Calculated properties

MoN (space group P63/mmc), [0001] axis strained uniaxially by +1.5% by AM05 → average DOS within approximately ±0.2 eV of the Fermi level 0.380 states/eV per atom, strain energy per atom 4.810 meV atom⁻¹, tension-positive uniaxial stress 10.68 GPa